Computed values

PBEsol run on SrSnP (space group P4/nmm, no. 129), (100)-oriented surface, 8.6 Å thick layer finished: E_surf = 0.77 J/m2
SevenNet-0 (machine-learned potential) run on TiO2(B) (space group C2/m, no. 12), (001)-oriented surface, 6.3 Å thick layer finished: E_surf = 0.34 J/m2 [measured: TiO2 (rutile, P42/mnm): mean surface energy = 2.2 J/m² (anhydrous surface)]
PBEsol run on rock-salt MgSe (space group Fm-3m), (110) surface, 7.8 Å film (remark: doubtful: it includes the strain energy of another functional's geometry) finished: E_surf = 0.88 J/m2
PBEsol run on ordered Ge0.5Si0.5P (space group Cm, no. 8), (010)-oriented surface, 5.2 Å thick layer finished: E_surf = 1.05 J/m2
PBEsol run on In2AlAs3 (space group I-4m2, no. 119), (100)-oriented surface, 4.2 Å thick layer finished: E_surf = 0.52 J/m2
PBE run on CdAl (space group R-3m, no. 166), (10-10)-oriented surface, 5.1 Å thick layer (remark: doubtful: it includes the strain energy of another functional's geometry) finished: E_surf = 0.36 J/m2
PET-OMAD-S (machine-learned potential) run on AgCd (space group Pm-3m, no. 221), (110)-oriented surface, 7.0 Å thick layer finished: E_surf = 0.84 J/m2
r2SCAN run on SiC (space group P3m1), (11-20) surface, 9.3 Å film (remark: doubtful: it includes the strain energy of another functional's geometry) finished: E_surf = 2.83 J/m2 [measured: SiC (hexagonal, P63mc): mean surface energy = 3 J/m²]
SevenNet-l3i5 (machine-learned potential) run on TiWNi2 (space group P4/mmm), (110) surface, 7.5 Å film finished: E_surf = 1.86 J/m2
LAK run on MgCdSSe (space group R3m, no. 160), (11-20)-oriented surface, 8.3 Å thick layer (remark: doubtful: it includes the strain energy of another functional's geometry) finished: E_surf = 0.55 J/m2
PBEsol run on FeB-type TiSi (space group Pnma), (001) surface, 12.3 Å film (remark: doubtful: it includes the strain energy of another functional's geometry) finished: E_surf = 2.71 J/m2
PBEsol run on orthorhombic NiGe, (010)-oriented surface, 6.9 Å thick layer finished: E_surf = 1.73 J/m2
WC run on AuCuSb (space group Pmm2, no. 25), (010)-oriented surface, 6.3 Å thick layer (remark: doubtful: it includes the strain energy of another functional's geometry) finished: E_surf = 0.98 J/m2
PBE+D3 run on Al4BiAs2Sb (space group R3m, no. 160), (11-20)-oriented surface, 6.4 Å thick layer (remark: doubtful: it includes the strain energy of another functional's geometry) finished: E_surf = 0.73 J/m2
RPBE run on YAlO3 (space group R-3c, no. 167), (11-20)-oriented surface, 8.0 Å thick layer (remark: doubtful: it includes the strain energy of another functional's geometry) finished: E_surf = 1.16 J/m2
revPBE run on InSb, (110)-oriented surface, 6.9 Å thick layer (remark: doubtful: it includes the strain energy of another functional's geometry) finished: E_surf = 0.33 J/m2
LDA run on 2H-InAs, (10-10)-oriented surface, 3.8 Å thick layer (remark: doubtful: it includes the strain energy of another functional's geometry) finished: E_surf = 0.49 J/m2 [measured: InAs (F-43m): surface energy = 0.43 J/m² (single crystal, (110) face, indentation)]
r2SCAN run on MoGeSi (space group I4mm, no. 107), (110)-oriented surface, 11.5 Å thick layer finished: E_surf = 2.07 J/m2
PBEsol run on L10 NiZn, (110)-oriented surface, 9.6 Å thick layer (remark: doubtful: it includes the strain energy of another functional's geometry) finished: E_surf = 1.92 J/m2
r2SCAN+rVV10 run on trigonal Te, (0001)-oriented surface, 8.0 Å thick layer (remark: doubtful: it includes the strain energy of another functional's geometry) finished: E_surf = 0.82 J/m2
r2SCAN run on half-Heusler LuNiSb (space group F-43m, no. 216), (110)-oriented surface, 4.4 Å thick layer (remark: doubtful: it includes the strain energy of another functional's geometry) finished: E_surf = 1.38 J/m2
PET-MAD-S 1.6 (machine-learned potential) run on Sr2LaTaAs4 (space group C2/m, no. 12), (100)-oriented surface, 21.4 Å thick layer finished: E_surf = 1.29 J/m2
vdW-DF2 run on HfTaN2 (space group P-6m2, no. 187), (11-20)-oriented surface, 9.1 Å thick layer (remark: doubtful: it includes the strain energy of another functional's geometry) finished: E_surf = 2.01 J/m2
PBEsol run on TiN, (110)-oriented surface, 7.4 Å thick layer finished: E_surf = 3.03 J/m2
LDA run on WGeSi (space group I4mm, no. 107), (100)-oriented surface, 8.2 Å thick layer (remark: doubtful: it includes the strain energy of another functional's geometry) finished: E_surf = 2.60 J/m2
LDA run on fluorite-type NiSi2, (110)-oriented surface, 5.8 Å thick layer (remark: doubtful: it includes the strain energy of another functional's geometry) finished: E_surf = 1.71 J/m2
LDA run on HfO2 (space group Pca21), (010) surface, 15.1 Å film (remark: doubtful: it includes the strain energy of another functional's geometry) finished: E_surf = 2.34 J/m2
SevenNet-0 (machine-learned potential) run on ordered Zr0.5Ti0.5O2 (space group Pmn21, no. 31), (100)-oriented surface, 3.9 Å thick layer finished: E_surf = 0.42 J/m2
LDA run on CuPt-ordered Ga0.5Al0.5As, (11-20)-oriented surface, 4.0 Å thick layer (remark: doubtful: it includes the strain energy of another functional's geometry) finished: E_surf = 0.73 J/m2
PBEsol run on CoAgAs4 (space group P21/c), (010) surface, 6.0 Å film (remark: doubtful: it includes the strain energy of another functional's geometry) finished: E_surf = 0.59 J/m2
PET-OMAD-S (machine-learned potential) run on ordered Ta0.5Nb0.5C (space group R-3m, no. 166), (10-10)-oriented surface, 5.5 Å thick layer finished: E_surf = 3.57 J/m2
PBE run on phenacite-type Ge3N4, (0001)-oriented surface, 6.2 Å thick layer (remark: doubtful: it includes the strain energy of another functional's geometry) finished: E_surf = 1.89 J/m2